formula	case	method	remark	result
free pair of neutral krypton and thallium atoms	lowest electronic state found, head-on collision, by centre-of-mass energy	scalar-relativistic Hartree-Fock	not checked against measurements	distance of closest approach at 300 eV 0.972 Å; distance of closest approach at 1000 eV 0.719 Å; distance of closest approach at 3000 eV 0.522 Å
an isolated pair of neutral C and P atoms	lowest electronic state found, head-on collision, by centre-of-mass energy	scalar-relativistic ωB97M-V	not checked against measurements	distance of closest approach at 1 eV 1.200 Å; distance of closest approach at 3 eV 1.164 Å; distance of closest approach at 10 eV 1.074 Å; distance of closest approach at 30 eV 0.930 Å; distance of closest approach at 100 eV 0.691 Å; distance of closest approach at 300 eV 0.4738 Å
homonuclear pair of neutral neon atoms in isolation	lowest electronic state found, head-on collision, by centre-of-mass energy	scalar-relativistic Hartree-Fock	the same calculation in r2SCAN missed its lab check on noble gases' repulsion below 80 eV	distance of closest approach at 1 eV 1.795 Å; distance of closest approach at 3 eV 1.556 Å; distance of closest approach at 10 eV 1.295 Å; distance of closest approach at 30 eV 1.048 Å; distance of closest approach at 100 eV 0.689 Å; distance of closest approach at 300 eV 0.4826 Å
an isolated pair of neutral He and Ti atoms	lowest electronic state found, head-on collision, by centre-of-mass energy	scalar-relativistic r2SCAN	not checked against measurements	distance of closest approach at 300 eV 0.3668 Å; distance of closest approach at 1000 eV 0.210 Å; distance of closest approach at 3000 eV 0.1082 Å
an isolated pair of neutral S and Tc atoms	lowest electronic state found, head-on collision, by centre-of-mass energy	scalar-relativistic LDA	not checked against measurements	distance of closest approach at 1 eV 1.566 Å; distance of closest approach at 3 eV 1.519 Å; distance of closest approach at 10 eV 1.407 Å; distance of closest approach at 30 eV 1.237 Å; distance of closest approach at 100 eV 1.002 Å; distance of closest approach at 300 eV 0.780 Å
an isolated pair of neutral Ti and Au atoms	lowest electronic state found, head-on collision, by centre-of-mass energy	scalar-relativistic Hartree-Fock	not checked against measurements	distance of closest approach at 1000 eV 0.642 Å; distance of closest approach at 3000 eV 0.4573 Å
free pair of neutral magnesium and antimony atoms	lowest electronic state found, head-on collision, by centre-of-mass energy	scalar-relativistic ωB97M-V	not checked against measurements; the basis may hold a barely bound electron too tightly	distance of closest approach at 3000 eV 0.3549 Å
free pair of neutral manganese and rubidium atoms	lowest electronic state found, head-on collision, by centre-of-mass energy	scalar-relativistic LDA	not checked against measurements	distance of closest approach at 1 eV 2.132 Å; distance of closest approach at 3 eV 1.858 Å; distance of closest approach at 10 eV 1.551 Å; distance of closest approach at 30 eV 1.301 Å; distance of closest approach at 100 eV 1.029 Å; distance of closest approach at 300 eV 0.802 Å
free pair of neutral arsenic and strontium atoms	lowest electronic state found, head-on collision, by centre-of-mass energy	scalar-relativistic MP2	not checked against measurements	distance of closest approach at 1 eV 2.184 Å; distance of closest approach at 3 eV 1.990 Å; distance of closest approach at 10 eV 1.715 Å; distance of closest approach at 30 eV 1.423 Å; distance of closest approach at 100 eV 1.118 Å; distance of closest approach at 300 eV 0.850 Å
free pair of neutral hydrogen and zinc atoms	lowest electronic state found, head-on collision, by centre-of-mass energy	scalar-relativistic PBE0	not checked against measurements	distance of closest approach at 1 eV 1.152 Å; distance of closest approach at 3 eV 1.037 Å; distance of closest approach at 10 eV 0.846 Å; distance of closest approach at 30 eV 0.636 Å; distance of closest approach at 100 eV 0.428 Å; distance of closest approach at 300 eV 0.2841 Å
free pair of neutral chlorine and iron atoms	lowest electronic state found, head-on collision, by centre-of-mass energy	scalar-relativistic CCSD(T)	not checked against measurements; less sure, as one determinant describes the pair poorly	distance of closest approach at 1 eV 1.599 Å; distance of closest approach at 3 eV 1.521 Å
free pair of neutral yttrium and rhenium atoms	lowest electronic state found, head-on collision, by centre-of-mass energy	scalar-relativistic LDA	not checked against measurements	distance of closest approach at 300 eV 0.936 Å; distance of closest approach at 1000 eV 0.701 Å; distance of closest approach at 3000 eV 0.517 Å
free pair of neutral manganese and tin atoms	lowest electronic state found, head-on collision, by centre-of-mass energy	scalar-relativistic CCSD(T)	not checked against measurements	distance of closest approach at 1 eV 2.057 Å; distance of closest approach at 3 eV 1.909 Å; distance of closest approach at 10 eV 1.667 Å; distance of closest approach at 30 eV 1.409 Å
free pair of neutral helium and molybdenum atoms	lowest electronic state found, head-on collision, by centre-of-mass energy	scalar-relativistic r2SCAN	not checked against measurements	distance of closest approach at 1000 eV 0.2626 Å; distance of closest approach at 3000 eV 0.1477 Å
free pair of neutral oxygen and indium atoms	lowest electronic state found, head-on collision, by centre-of-mass energy	scalar-relativistic LDA	not checked against measurements	distance of closest approach at 1000 eV 0.4625 Å; distance of closest approach at 3000 eV 0.2989 Å
free pair of neutral yttrium and tin atoms	lowest electronic state found, head-on collision, by centre-of-mass energy	scalar-relativistic LDA	not checked against measurements	distance of closest approach at 1000 eV 0.694 Å; distance of closest approach at 3000 eV 0.4892 Å